DFT results

Calculations on the reaction [C5H5N]* + MoO2Cl2 → [C5H5N]·MoO2Cl2 at a full inhibitor layer of pyridine (bound by pyridine → pyridine*; 0.9 per nm²) on amorphous Al2O3 with 7.2 OH/nm² (1.11 nm² supercell) with r²SCAN+rVV10 (remark: one patch of a glass that a learned potential made; the slab has a lower form) yield a Bader charge of the reacting Al atom at the transition state of 2.60 e, a Bader charge of the reacting N atom at the transition state of -1.36 e and a Bader charge of the reacting Mo atom at the transition state of 2.49 e. Calculations on the reaction O-AlMeCl* + H2O → O-AlCl(OH)* + CH4 (co-reactant's ligand exchange; following O-H* + AlMe2Cl → O-AlMeCl* + CH4; the grafted Al is bonded to one O and one OH of the surface) on hydroxylated α-cristobalite SiO2(101) with 4.9 single silanols per nm² (1.63 nm² surface cell) with r²SCAN+rVV10 yield a Bader charge of the reacting Al atom at the transition state of 2.54 e and a Bader charge of the reacting C atom at the transition state of -0.74 e. Calculations on the etch step CH2F2(g) → CH2 (on 1 N) + 2 F (each on 1 Al) (CH2F2 breaking its C-F bond) on clean AlN(10-10) (0.93 nm² surface cell) with r²SCAN+rVV10 (remark: charges from the smooth valence density) yield a Bader charge of the reacting Al atom at the transition state of 2.43 e, a Bader charge of the reacting N atom at the transition state of -2.20 e, a Bader charge of the reacting C atom at the transition state of 0.73 e and a Bader charge of the reacting F atom at the transition state of -0.78 e. With r²SCAN+rVV10, we obtain for the reaction AlEt3 → AlEt2* + Et* (AlEt3 = triethylaluminium) at a full inhibitor layer of (dimethylamino)trimethylsilane (bound by SiMe3(NMe2) → SiC5H14N* + ½ H2; 2.0 per nm²), less one molecule per cell, on clean Mo(110) surface (1.54 nm² supercell) a Bader charge of the reacting Al atom at the transition state of 1.89 e and a Bader charge of the reacting C atom at the transition state of -0.37 e.